Computed values

nitrided SiO$_2$/4H-SiC (polar faces), Si atom (bonded to 3 O at 1.61 to 1.63 Å and 1 Si at 2.36 Å; 1.2 Å from the defect's centre; 4.2 Å into the amorphous SiO2 from the interface at the C face (000-1) of 4H-SiC) at an O vacancy (charge 0; 3.4 Å into the amorphous SiO2 from the interface at the C face (000-1) of 4H-SiC) in a stack; HSE06 ΔSCF (remark: atoms' shifts narrowly missed their lab check; one small model of the interface; the frozen core made Si's shifts 12% too large in test molecules); core-level Si 2p binding-energy shift (relative to the same atom without the defect) -0.49 eV
ZrO$_2$/SiO$_2$ gate stack on Si(001), Si atom (bonded to 3 O at 1.62 to 1.66 Å and 1 Si at 2.51 Å; 1.2 Å from the defect's centre; 2.5 Å into the amorphous SiO2 from the Si/SiO2 interface at the channel's upper face) at an O vacancy (charge 0; 2.2 Å into the amorphous SiO2 from the Si/SiO2 interface at the channel's upper face) in a stack; HSE06 ΔSCF (remark: atoms' shifts narrowly missed their lab check; one small model of the interface; the frozen core made Si's shifts 12% too large in test molecules); core-level Si 2p binding-energy shift (relative to the same atom without the defect) -0.68 eV
SiO$_2$/Si(001) (model 3), Si atom (bonded to 1 H at 1.49 Å and 3 Si at 2.27 to 2.36 Å; bonded to the added H; 2.0 Å into the Si from the interface) at a Si vacancy with added H (charge +1; 3.1 Å into the Si from the interface) in a stack; HSE06 ΔSCF (remark: atoms' shifts narrowly missed their lab check; one small model of the interface; atoms move off their sites; the frozen core made Si's shifts 12% too large in test molecules); core-level Si 2p binding-energy shift (relative to the same atom without the defect) 0.23 eV
4H-silicon carbide, $\mathrm{Al_{C}}$ center, 4H polytype, charge -1, on the C site with 4 Si at 1.89 Å, atom: Si with 3 C at 1.89 Å and 1 Al at 2.18 Å, 2.2 Å from the defect; PBEsol ΔSCF on r2SCAN geometries (remark: such values missed their lab check; metastable, as the same atoms form a lower defect; the frozen core may make Si's shifts 10 to 20% too large); core-level Si 2p binding-energy shift (relative to the same site in the perfect crystal) -1.59 eV; core-level Si 2p binding-energy shift (relative to the mean over Si's sites in the perfect crystal) -1.57 eV
a-SiO$_2$/a-InGaZnO$_4$ stack (model 2), Si atom (bonded to 4 O at 1.57 to 1.78 Å; 1.9 Å from the defect's centre; 5.1 Å into the amorphous SiO2 from the interface) at an O vacancy (charge +2; 5.7 Å into the amorphous SiO2 from the interface) in a stack; PBEsol ΔSCF on HSE06 geometries (remark: atoms' shifts narrowly missed their lab check; one small model of the interface; atoms move off their sites; the frozen core made Si's shifts 12% too large in test molecules); core-level Si 2p binding-energy shift (relative to the same atom without the defect) 2.12 eV; initial-state part of the Si 2p shift (relative to the same atom without the defect) 2.25 eV; final-state (screening) part of the Si 2p shift (relative to the same atom without the defect) -0.13 eV
HfO2/SiO2 on Si(001), Si atom (bonded to 1 B at 2.05 Å and 3 Si at 2.38 to 2.39 Å; bonded to the added B; 1.7 Å into the Si from the Si/SiO2 interface at the channel's upper face) at a Si dangling bond (backed by two Si and one O) with B in place of the Si (charge 0; 1.0 Å into the Si from the Si/SiO2 interface at the channel's upper face) in a stack; PBEsol ΔSCF on HSE06 geometries (remark: atoms' shifts narrowly missed their lab check; one small model of the interface; the frozen core made Si's shifts 12% too large in test molecules); core-level Si 2p binding-energy shift (relative to the same atom without the defect) -0.01 eV; initial-state part of the Si 2p shift (relative to the same atom without the defect) -0.02 eV; final-state (screening) part of the Si 2p shift (relative to the same atom without the defect) 0.01 eV
zircon-type hafnium silicate, $\mathrm{Si_{Hf}}$–$\mathrm{Ti_{Hf}}$ pair, charge 0, atom: Si with 5 O at 1.72 to 1.91 Å and 1 Si at 2.55 Å, part of the defect; r2SCAN ΔSCF (remark: such values missed their lab check; the frozen core may make Si's shifts 10 to 20% too large); core-level Si 2p binding-energy shift (relative to the perfect crystal) 2.32 eV; initial-state part of the Si 2p shift (relative to the perfect crystal) 2.64 eV; final-state (screening) part of the Si 2p shift (relative to the perfect crystal) -0.32 eV
Si4O5N2 on Si(001), Si atom (bonded to 2 O at 1.63 Å and 2 Si at 2.32 to 2.36 Å; bonded to the added O; 1.1 Å into the Si from the interface) at a regular Si-Si bond with added O (charge 0; 0.9 Å into the Si from the interface) in a stack; PBEsol ΔSCF on HSE06 geometries (remark: atoms' shifts narrowly missed their lab check; one small model of the interface; the frozen core made Si's shifts 12% too large in test molecules); core-level Si 2p binding-energy shift (relative to the mean line inside the Si without the defect) 1.46 eV; initial-state part of the Si 2p shift (relative to the mean line inside the Si without the defect) 0.77 eV; final-state (screening) part of the Si 2p shift (relative to the mean line inside the Si without the defect) 0.69 eV
α-alumina (No. 167), $\mathrm{La_{Al}}$–$\mathrm{Si_{Al}}$ pair, charge -1, atom: Si with 3 O at 1.69 to 1.72 Å, part of the defect; PBEsol ΔSCF on r2SCAN geometries (remark: such values missed their lab check; the frozen core may make Si's shifts 10 to 20% too large); core-level Si 2p binding-energy shift (relative to Si on Al's site at charge +1) -3.33 eV
SiO$_2$/GaN (polar faces), added Si atom (bonded to 3 N at 1.68 to 1.70 Å; 1.3 Å into the GaN from the interface at the Ga face (0001) of GaN) at a Ga dangling bond (backed by three N) with Si in place of the Ga (charge +2; 1.3 Å into the GaN from the interface at the Ga face (0001) of GaN) in a stack; r2SCAN ΔSCF on HSE06 geometries (remark: atoms' shifts narrowly missed their lab check; one small model of the interface; the frozen core made Si's shifts 12% too large in test molecules; includes this model's interface dipole); core-level Si 2p binding-energy shift (relative to the mean line inside the amorphous SiO2 without the defect) 0.62 eV
orthorhombic Hf0.5Zr0.5O2(100) on amorphous SiO2, Si atom (bonded to 4 O at 1.56 to 1.87 Å; 1.6 Å from the defect's centre; 4.6 Å into the amorphous SiO2 from the interface) at an O vacancy (charge +2; 5.7 Å into the amorphous SiO2 from the interface) in a stack; r2SCAN ΔSCF on HSE06 geometries (remark: atoms' shifts narrowly missed their lab check; one small model of the interface; the alloy is an ordered stand-in; includes a wider rearrangement of the stack; the frozen core made Si's shifts 12% too large in test molecules); core-level Si 2p binding-energy shift (relative to the mean line inside the amorphous SiO2 without the defect) 1.66 eV